[r²SCAN on HSE06 geometries] BN in F-43m, vacancy of B next to a vacancy of N, charge +1, spin 1/2, about Cs symmetry, nucleus: B with 4 N at 1.47 to 1.60 Å, 3.06 Å from the atom with the most spin, mean of 2 alike (remark: in a test radical the isotropic part was over 25% off the all-electron value): a_iso(¹¹B) = -4.90 MHz, axial part b of the boron-11 hyperfine tensor (where A∥ = a + 2b) = 0.76 MHz